Calculated properties

| crystal | symmetry | theory | result |
|---|---|---|---|
| V8Ga | I4/mmm | r²SCAN | occupation n_3d per V atom 4.0; centre of gravity of the occupied V 3d states with respect to the Fermi energy -1.50 eV; occupation n_4s per Ga atom 1.2; centre of gravity of the occupied Ga 4s states with respect to the Fermi energy -7.10 eV; occupation n_4p per Ga atom 2.7; centre of gravity of the occupied Ga 4p states with respect to the Fermi energy -2.95 eV |
| InSnBr3 | R-3 | r²SCAN+rVV10 | electric field gradient (EFG) Vzz at indium nuclei -2.75 ×10²¹ V/m²; EFG asymmetry (In) 0.00; unsigned quadrupole coupling constant (QCC) of In 51.3 MHz; highest In NQR frequency 8.54 MHz; electric field gradient (EFG) Vzz at tin nuclei -10.0 ×10²¹ V/m²; EFG asymmetry (Sn) 0.00 |
| CuCr5S8 | F-43m | r²SCAN | slope of ln(magnetic moment) vs. ln(volume) 0.44; B 95.5 GPa |
| vanadium(III) bromide | P-1 | r²SCAN+U+rVV10 | incompressibility 19 GPa |
| Cs4IO5 | I4 | r²SCAN+rVV10 | formation energy per atom -1.30 eV/atom |
| CuNb3Se6 | P6_3/mcm | r²SCAN | density of states at the Fermi level 0.65 per eV per atom |
| CuMgGe2O6 | C2/c | r²SCAN shifted to the HSE06 gap | direct-transition absorption onset at α = 1 × 10⁴ cm⁻¹ 3.96 eV; calculated offset of the absorption onset above the band gap 0.24 eV; direct-transition absorption onset at α = 10 × 10⁴ cm⁻¹ 4.81 eV; α at 589 nm (direct transitions only) 0.00 per μm; η_max of an ideal 0.5 μm thick solar cell (direct transitions only) 0.0 % |
| TlAgThBr6 | P-31c | r²SCAN+rVV10 | volume 35.9 A^3/atom |
| TlGeIBr2 | Cm | r²SCAN+rVV10 | hull distance 50 meV per atom; cohesion energy 2.78 eV/atom; crystal density 5.20 g/cm^3; heat of formation with spin-orbit effects included -0.568 eV/atom |
| LaIrO5 | P-1 | r²SCAN | shortest Ir–O bond length 1.81 angstrom; shortest La–O bond length 2.41 angstrom |
| ScAm2NbO7 | Imma | r²SCAN | electron effective mass along the b axis 7.6 m_0; electron effective mass me* along the a direction 15 m_0; me*[001] 42 m_0 |
| NaLiNb2Se4 | P-3m1 | HSE | calculated band gap 0.97 eV |
| LaNiRhIn | Pmma | r²SCAN | unsigned quadrupole coupling constant (QCC) of Ni 14.4 MHz; highest Ni NQR frequency 7.22 MHz; electric field gradient (EFG) Vzz at rhodium nuclei -8.61 ×10²¹ V/m²; EFG asymmetry (Rh) 0.68; electric field gradient (EFG) Vzz at indium nuclei 9.83 ×10²¹ V/m²; EFG asymmetry (In) 0.45 |
| Rb2Na3ReO6 | C2/m | r²SCAN | me* (6° from [101]) 1.1 m_0; electron effective mass along the b axis 2.5 m_0; effective mass of electrons in the [10−1] direction 4.3 m_0 |
| C15 ZrCo2 | Fd-3m | r²SCAN | ε′(633 nm) -2.1; imaginary part of the dielectric function at 633 nm 31 |
| B3N3H3F3 | R-3c | r²SCAN+rVV10 | hull distance 101 meV per atom; cohesion energy 5.20 eV/atom; crystal density 1.87 g/cm^3 |